isolated Co adatom at the B-type step (triangular microfacet) on Zr(0001)
functional: transition-state theory on r²SCAN+rVV10 with PBEsol's prefactor
remark: this method missed its lab check on barriers; functionals disagree on its spin; the slab's magnetism may be an artefact; the prefactor is assumed, and may be tenfold off; only a scale, as the barrier is under 3 kT
single-path rate of adatom descent at the step via atomic exchange at 100 °C: 3.8e+11 s⁻¹
single-path rate of adatom descent at the step via atomic exchange at 250 °C: 7.8e+11 s⁻¹
single-path rate of adatom descent at the step via atomic exchange at 400 °C: 1.2e+12 s⁻¹